Simulation summary

Within r2SCAN+SOC, neutral hydrogen at an interstitial site (H(i)) in CNbSnV (P-3m1, #164) (pure-element reservoirs, 32-atom supercell) is found to have an E_f of 0.81 eV.
A neutral titanium monovacancy (V(Ti)) (next to 1 C and 5 N) in CN2NbTi2 (I4mm, #107) (pure-element reservoirs, 54-atom supercell) was studied in MACE-MPA-0 (machine-learned potential), where its E_f equals 4.00 eV.
A neutral C interstitial in Au2Cu3Zn3 (Pmmm) (32-atom cell, from the pure elements) was studied in PBEsol, where its E_f equals 2.82 eV.
Within WC, a neutral silicon monovacancy (V(Si)) in AlSiTa4 (P4/mcc, #124) (pure-element reservoirs, 24-atom supercell) (remark: doubtful: it includes the strain energy of another functional's geometry) is found to have an E_f of 3.57 eV.
A neutral Cu interstitial in InGa3As3Sb (Amm2) (32-atom cell, from the pure elements) was studied in r2SCAN (remark: doubtful), where its E_f equals 1.92 eV.
Within PBEsol, a neutral platinum monovacancy (V(Pt)) (next to 8 Pt and 4 W) in AgPt6W (P4/mmm, #123) (pure-element reservoirs, 32-atom supercell) is found to have an E_f of 1.57 eV.
A neutral Sr interstitial in SrPbTeO6 (P312) (27-atom cell, from the pure elements) was studied in SCAN (remark: doubtful: it includes the strain energy of another functional's geometry), where its E_f equals -3.76 eV.
Neutral argon at an interstitial site (Ar(i)) in B2O5SrZn (C2, #5) (pure-element reservoirs, 27-atom supercell) was studied in HSE06 (remark: doubtful: it includes the strain energy of another functional's geometry), where its E_f equals 3.21 eV.
A neutral carbon monovacancy (V(C)) in CNSiTi3 (P-3m1, #164) (pure-element reservoirs, 48-atom supercell) was studied in HSE06 (remark: doubtful: it includes the strain energy of another functional's geometry), where its E_f equals 2.55 eV.
A neutral titanium monovacancy (V(Ti)) (site 1 of 2) in C5Nb2Ti3 (R-3m, #166) (pure-element reservoirs, 40-atom supercell) was studied in r2SCAN+SOC (remark: doubtful: it includes the strain energy of another functional's geometry), where its E_f equals 7.82 eV.
Within mBEEF, neutral titanium on the aluminum site (Ti(Al)) (site 4 of 6) in Al12NbTiW2 (Pmmm, #47) (pure-element reservoirs, 32-atom supercell) (remark: doubtful: it includes the strain energy of another functional's geometry) is found to have an E_f of 0.40 eV.
A neutral tantalum monovacancy (V(Ta)) (site 2 of 2) in C4Ta3Zr (Pmmm, #47) (pure-element reservoirs, 32-atom supercell) was studied in SevenNet-l3i5 (machine-learned potential), where its E_f equals 4.88 eV.